According to r2SCAN+U with the gap of HSE06, with independent particles, Fe2CrTi2O8 in Pc has a k_film(193 nm) of 1.25 and a thin-film refractive index (n) at λ = 193 nm of 2.14.
According to GW (G0W0 from r2SCAN), ScH3 (scandium trihydride) in R-3c has a calculated bandgap of 2.97 eV.
At the r²SCAN level, NiCu4Be7 in R-3m shows a ρ of 5.68 g/cm^3, an atomization energy per atom of 4.04 eV per atom and a DOS(EF) of 0.313 per eV per atom.
At the r²SCAN level, Au in P-3c1 shows a heat of formation of 0.02 eV per atom.